First-principles data

Calculations on Sr₃Cd₂P₄ (C2/m, No. 12) with r2SCAN meta-GGA yield a lattice constant a of 16.06 Å, a lattice constant b of 4.359 Å, a lattice constant c of 6.909 Å, a density of 4.538 g/cm³, a mean distance to the nearest neighbour of 2.701 Å and a β of the conventional cell of 112.3 °.
Calculations on MnCo₃Ga₄ (P4/mmm, No. 123) with DFT (PBEsol) yield a lattice constant a of 2.789 Å and a lattice constant c of 12.10 Å.
With DFT (PBEsol), we obtain for an Ir-on-Mn substitution in MnCo₂Ge (Fm3̄m, No. 225) (with 25% iridium) a lattice constant a of 5.702 Å, a mean distance from the doped site to its 8 nearest neighbours of 2.495 Å and a change in volume per atom of 2.620 %.
Calculations on an Al-on-Pt substitution in Pt₃In₇ (Im3̄m, No. 229) (sublattice concentration 1/12) with r2SCAN meta-GGA yield a lattice constant a of 9.534 Å, a mean distance from the doped site to its 9 nearest neighbours of 2.892 Å and a change in volume per atom of 0.960 %.
Calculations on RuRhCoAl (P3m1, No. 156) with DFT (PBEsol) yield a lattice constant a of 2.719 Å and a lattice constant c of 8.073 Å.
Calculations on SnSiO₃ (R3̄, No. 148) with r2SCAN meta-GGA yield a lattice constant a of 4.699 Å and a lattice constant c of 22.36 Å.
With r2SCAN meta-GGA, we obtain for Nb₂Fe (I4/mmm, No. 139) a lattice constant a of 3.131 Å, a lattice constant c of 9.809 Å, a density of 8.345 g/cm³, a mean distance to the nearest neighbour of 2.692 Å and a shortest distance between two atoms of 2.692 Å.
With r2SCAN meta-GGA, we obtain for La substituting for Ca in SrCaPI (R3m) (1 in 7) a lattice constant a of 4.413 Å, a lattice constant c of 22.93 Å, a mean distance from the doped site to its 3 nearest neighbours of 2.879 Å and a change in volume per atom of -0.202 %.